Calculations on interstitial H in amorphous InGaZnO4 of low density (5.53 g/cm³) (mean over sites) with DD-PBE0 (remark: a learned potential made the glass; leaves out levels buried in the valence band, so may be too shallow) yield a filled Kohn-Sham level of H relative to the conduction band minimum (charge -1) of -3.13 eV.